DFT results

the gas-phase reaction AlH3(NMe3) + HF → AlH2F(NMe3) + H2 by ωB97M-V//PBE0-D3(BJ) => enthalpy of reaction at 298 K -181.9 kJ/mol, reaction Gibbs free energy at 298 K and 1 bar -177 kJ/mol, reaction Gibbs free energy at 500 K and 1 bar -174 kJ/mol, reaction Gibbs free energy at 700 K and 1 bar -171 kJ/mol
clean Si(001)-(2×1) surface, reaction Ge2H6(g) → Ge2H5* + H* (dissociative adsorption) at neighbouring atoms of two dimers in one row (bare Ge and bare Ge), cell cross-section 2.36 nm² parallel to the surface by RPBE//r²SCAN+rVV10 (remark: r2SCAN+rVV10 missed its lab check on barriers) => activation barrier from the adsorbed state 0.49 eV, transition state energy with respect to the isolated reactants 0.46 eV, barrier for the reverse reaction 1.37 eV
interstitial O2 in amorphous InGaZnO_x (In:Ga:Zn = 1:1:4), relative to gas-phase O2 with the Fermi level at the bottom of the conduction band, in the configuration beside a void that for defect charge 0 is triplet O2, one oxygen atom bonded to zinc at 2.44 Å and the other to no metal by DFT-HSE06 (remark: a learned potential made the glass; not checked against measurements, and a related check on crystals missed; without dispersion; one site in one model) => E^f (q = 0) 1.10 eV, E^f (q = -1) 0.04 eV, E^f (q = -2) -0.29 eV
transition state of the gas-phase reaction Hf(MeCp)2(CH3)2 + cyclo[CH2SiH2CH2SiH2] → Hf(CH2SiH2CH2SiH2CH3)(MeCp)2(CH3), singlet path; second reactant: a molecular model of a carbosilane ring of two Si; surface modeled: a low-k organosilicate by ωB97X-D3(BJ) (remark: another of the model's groups binds in the highest saddle, which may lie too low) => interatomic distance R(Si-C) of the incipient bond 2.20 Å, Mayer bond index for the forming Si-C bond 0.53
bare monoclinic WO3(001), reaction SiMe3(NMe2) → SiMe3* + NMe2* (dissociative adsorption), 1.08 nm² cell by r²SCAN+rVV10 => d(Si–O) at the TS (bond formed) 1.85 Å, d(N–W) at the TS (bond formed) 2.36 Å, transition-state interatomic distance of the Si–N bond broken in the reaction 2.49 Å, lower bound on the magnitude of the imaginary frequency at the transition state 187 cm-1
elementary step CH3C(N)CH2O* + * → CH3C(CH2)N* + O* on Cu(111) by optB88-vdW//rev-vdW-DF2 (remark: not checked against measurements) => ΔE of reaction with adsorbates at infinite separation 0.53 eV
indium zinc oxide (amorphous, 1 In per 1 Zn), O atom (bonded to 3 In and 1 Zn; 3.01 Å from the defect) at an O vacancy (charge 0; the missing O was bonded to 1 In and 3 Zn; nearest metals Zn at 1.4 Å, Zn at 1.8 Å, Zn at 1.9 Å, In at 2.3 Å and Zn at 3.0 Å) by LAK on r²SCAN geometries (remark: such values missed their lab check; a learned potential made the glass) => ¹⁷O quadrupolar coupling constant C_Q 2.21 MHz
5-fold site of α-AlF3(01-12), reaction AlCl* + F* + SiCl4(g) → AlCl2* + SiFCl3(g) at a top Al atom (originally bonded to 5 F), simulation cell with a 1.92 nm² cross-section parallel to the surface by RPBE//r²SCAN+rVV10 (remark: not checked against measurements; a state may be metastable) => ΔE_uptake of the ligand 0.28 eV
amorphous InGaZnO4, O atom (bonded to 2 Ga and 2 Zn; to 1 Ga and 2 Zn without the defect; 3.00 Å from the defect) at interstitial H (charge -1; as a hydroxyl; nearest metals Zn at 2.3 Å, Ga at 2.5 Å, Zn at 2.8 Å, Ga at 2.9 Å and Ga at 3.2 Å) by DFT-r2SCAN (remark: not checked against measurements; a learned potential made the glass; it may ionize in a larger cell; metals trap two of the electrons, and in HSE06 such forms are almost never as stable as charge +1; includes a lasting rearrangement of the glass; without the cell's charged background, about 0.2 eV higher per unit of positive charge; with the core hole its sign may differ) => O 1s BE shift (initial state only) vs. mean O BE of the defect-free film 0.61 eV, ΔE_B(O 1s, initial state) with respect to the same site in the defect-free cell 0.24 eV
gas-phase EI fragmentation pathway NiF3 + e⁻ → NiF2 + F⁺ + 2e⁻ by PBE0-D3(BJ)//ωB97X-D3(BJ) (remark: not checked against measurements) => thermodynamic energy threshold E_thr at 0 K 19.37 eV
gaseous Mo(acac), name: (acetylacetonato)molybdenum by ωB97X-D3(BJ) (remark: a ground state's spin is unsure) => vibrational zero-point energy 3.068 eV
isolated neutral Br–Au atom pair, for the lowest-energy unrestricted determinant found by scalar-relativistic r²SCAN => net unpaired electron count at an internuclear distance of 1.8 Å 0.00, net unpaired electron count at an internuclear distance of 2 Å 0.00, net unpaired electron count at an internuclear distance of 2.2 Å 0.00
NiAl (nickel monoaluminide) (#221), solute Cu atoms, rich limits from the elemental reference phases or the onset of spontaneous vacancy formation, neglecting secondary compound phases by optB86b-vdW on r²SCAN geometries (remark: the same calculation in r2SCAN missed its lab check; this route is in doubt) => equilibrium activation energy Q for diffusion via Ni vacancies in the Ni-rich limit, measured from its lowest-energy site 4.57 eV, equilibrium activation energy Q for diffusion via Ni vacancies in the Al-rich limit, measured from its lowest-energy site 2.51 eV
isolated neutral Sb–W atom pair, lowest-energy state found, classical scattering from the repulsive branch, as a function of c.m. collision energy by scalar-relativistic MP2 (remark: not checked against measurements) => momentum-transfer cross section at 100 eV 5.64 Å²
beta-carborundum, carbon divacancy (Vac_C–Vac_C), 3C polytype, charge +1, spin 1/2, about Cs symmetry, nucleus: Si with 4 C at 1.88 to 1.92 Å, 3.1 Å from the atom with the most spin, mean of 2 alike by PBEsol on HSE06 geometries (remark: the isotropic part lacks core polarization) => isotropic ²⁹Si hyperfine parameter A_iso -6.66 MHz, axial component b of the ²⁹Si hyperfine tensor (A∥ = a + 2b) -0.57 MHz
PtCl(CO)2* → PtCl(CO)* + CO* reaction on silicon-terminated PtSi(011) (axes b < a < c) by r²SCAN+rVV10//rev-vdW-DF2 (remark: the same calculation in rev-vdW-DF2 missed its lab check; a bond is so stretched that an adsorbate may be little more than its pieces; the barrier may be too low, as DFT didn't follow the whole path) => activation energy from the adsorbed reactant 0.53 eV
rutile TiO2 with 2 Al for Ti and 1 O vacancy in 8 formula units, lowest arrangement found, (110) film at -2% biaxial strain, space group Cm, the ideal rutile cell's axes a ≤ b by r²SCAN+rVV10 (remark: not checked against measurements; undoped rutile TiO2 comes out much too soft; includes local shifts around the defects) => site-averaged Ti polar displacement δ_a 0.057 Å, mean polar displacement Δ_Ti along b 0.057 Å, c component of the average Ti polar displacement 0.034 Å, P_ion (formal charges) 17.0 μC/cm²
Ge (germanium) (#194), Si substituting for Ge at the I3-type (T2) stacking fault on the (0001) plane, q = 0, with respect to the same defect in the bulk by PBEsol on rescaled r²SCAN geometries (VASP) (remark: not checked against measurements) => E_seg (hexagonal stacking, 1.2 Å from the fault midplane) 0.009 eV, E_site at d = 2.1 Å from the fault center (cubic layer) -0.009 eV
isolated neutral B–Cr atom pair, lowest electronic state found, relative to the separated-atom limit by scalar-relativistic r²SCAN (remark: not checked against measurements) => interatomic potential at 1.4 Å 1.121 eV, interatomic potential at 1.5 Å 0.098 eV, interatomic potential at 1.6 Å -0.530 eV
the reaction CHC(C)O* → CCO* + CH* on Rh(211) precovered with 16.9 O per nm², 1.07 nm² cell by rev-vdW-DF2 (remark: not checked against measurements; the surface itself rearranges; the layer rearranges into a higher form than its reference, and a lower one may exist; an adsorbed state may be short-lived; the layer rearranges into a lower form than its reference; the layer has a lower arrangement that the search missed; may include a further rebuilding of the surface; the layer is metastable) => ΔE of reaction with adsorbates at infinite separation -0.59 eV
gas-phase reaction BMe2(NEtMe) → BMe2(NHMe) + C2H4 by r²SCAN-D4//PBE0-D3(BJ) (remark: not checked against measurements) => enthalpy of reaction at 298 K 77.0 kJ/mol
silicon at the [1-10] tilt Σ3 (112) symmetric coincidence-site-lattice grain boundary in BCC W, one impurity atom per 0.74 nm² by DFT-r2SCAN (remark: this method missed its lab check) => ΔE_seg for the most stable segregation site, bulk W substitutional reference (negative = attractive) -0.41 eV
methyl-functionalized amorphous SiO2 (model of SiOCH) with 2.8 Si-CH3/nm² and 1.4 OH/nm², reaction Mo(C6H6)2 → Mo(C6H6)* + C6H6, 1.45 nm² supercell, gas pressure 10 Pa by transition-state theory on HSE06-D3(BJ)//r²SCAN+rVV10 (remark: r2SCAN+rVV10 missed its lab check on sticking probabilities; a lower path may exist; a structure isn't fully relaxed; an upper limit; from a constrained structure, not a true saddle; one patch of a glass that a learned potential made; the slab may have a lower form; with estimated vibrations) => log10(r_net / s⁻¹) per site at 150 °C, competing reactions neglected -20.8, log10(r_net / s⁻¹) per site at 250 °C, competing reactions neglected -16.3, log10(r_net / s⁻¹) per site at 350 °C, competing reactions neglected -13.2, log10(r_net / s⁻¹) per site at 450 °C, competing reactions neglected -10.9
AlCl adsorbed on Mo(111), 1.2 nm² of surface per periodic cell by RPBE//rev-vdW-DF2 (remark: not checked against measurements) => E_ads per adsorbate at 2.5 nm⁻² (average, negative = bound) -3.07 eV, E_ads per adsorbate at 3.3 nm⁻² (average, negative = bound) -3.07 eV, E_ads per adsorbate at 4.2 nm⁻² (average, negative = bound) -3.01 eV, E_ads per adsorbate at 5.0 nm⁻² (average, negative = bound) -2.91 eV, E_ads per adsorbate at 5.8 nm⁻² (average, negative = bound) -2.83 eV, E_ads per adsorbate at 7.5 nm⁻² (average, negative = bound) -2.71 eV
N dangling bond (backed by three Ga) near the interface of Si3N4 on the polar faces of GaN, N-face GaN(000-1)/Si3N4, interface no. 2, 1.1 Å on the GaN side by DFT-HSE06 (remark: one site in one model) => net spin moment, q = 0 1 μ_B, d_min of the N atom (bond to Ga, q = 0) 1.913 Å, partial charge of the nitrogen atom from intrinsic atomic orbitals, charge state 0 -0.58 e, Hirshfeld spin on the main spin-bearing atom, N, q = 0 0.75 μ_B
amorphous HfO2 with 6.7 F atoms/nm², surface Hf atom (bonded to 3 O and 4 F; 2.7 Å below the surface's top heavy atom) by HSE06 ΔSCF on r²SCAN+rVV10 geometries (remark: its lab check passed, but had no case like this; one small patch, and a learned potential made the glass; the surface is metastable, as it has a lower form; less sure for a transition metal in a compound) => hafnium 4f7/2 core-electron binding energy shift (ΔCEBE) from the same level in the substrate 1.03 eV
gas-phase EI fragmentation pathway SF3Br + e⁻ → SF2Br + F⁺ + 2e⁻ by r²SCAN-D4//ωB97X-D3(BJ) (remark: not checked against measurements) => thermodynamic energy threshold E_thr at 0 K 21.17 eV
clean NiSi(010) (Pnma setting, b the shortest axis), surface Ni atom (bonded to 5 Si, and to N of the adsorbate; 1.7 Å below the adsorbate-free surface's top heavy atom) beside reacted NO (split into N (on Ni and Si) and O (on Si)), coverage 0.89 × 10¹⁴ cm⁻² by PBEsol ΔSCF on r²SCAN+rVV10 geometries (remark: its lab check passed, but had no case like this; the thin slab distorts; the surface is metastable, as it has a lower form; its calibration, in a metal, may not carry over; other products may be lower) => Ni 2p3/2 core-level binding energy (CLBE, Fermi-level reference, aligned to one measured peak) 853.20 eV
nonpolar orthorhombic Pbcn polymorph of HfO2 at an Ce cation fraction of 6.25%, on a (001) polar-phase template at 0% epitaxial strain, in its own energetically favored orientation, one Hf30Ce2O64 quasirandom configuration by r²SCAN+rVV10 => mean Ce charge state from Bader partitioning, positive for electron loss 2.44 e, mean Hf charge state from Bader partitioning, positive for electron loss 2.74 e, mean O charge state from Bader partitioning, positive for electron loss -1.36 e
gaseous Ru(CO)2(NMe3), name: dicarbonyl(trimethylamine)ruthenium by ωB97M-V//ωB97X-D3(BJ) (remark: not checked against measurements) => adiabatic electron affinity E_ea 0.42 eV
α-aluminum(III) oxide (#167), Zn substituting for Al (Zn_Al) by DFT-r2SCAN => N_unpaired (q = 0) 1, N_unpaired (q = -1) 0.0
DB_Ge (Ge2O back-bond configuration) with added F near the HfO2/Ge(001) interface, d = 0.3 Å into Ge, interface 2: lower Ge(001)/HfO2 by DFT-HSE06 (remark: one site in one model; the site was built around H, so may be tight; a lower structure may be missing; not checked against measurements) => detachment energy of fluorine as a free atom, with the charge state staying at 0 4.34 eV, fluorine binding energy referenced to the free atom for a Fermi level at the germanium valence band edge (positive when bound) 4.34 eV, dissociation energy to release a free F atom with the Fermi level at midgap of Ge (positive if bound) 4.04 eV, F binding energy with respect to the isolated atom, Fermi energy at the conduction-band edge of Ge (positive if binding is favourable) 3.70 eV